Calculated properties

With PBEsol, we obtain for a neutral Hf antisite on the Zr site (HfZr) in HfN4Nb2Zr (space group P-6m2) (calculated in a cell of 32 atoms) a density of electronic states g(E) within roughly 0.4 eV on either side of the Fermi level of 0.362 states/eV per atom.
Calculations on Ge substituting for W in W2B (space group I4/mcm) (1 in 16) with vdW-DF-cx yield a density of electronic states g(E) within roughly 0.4 eV on either side of the Fermi level of 0.504 states/eV per atom.